Q: What does PET-OMat corrected by r2SCAN give for MnPd3O8 in P2/m (temperature: 1200)?
A: The magnitude of the mean linear thermal expansion coefficient from 300 to 1200 K is 12.1 ppm/°C.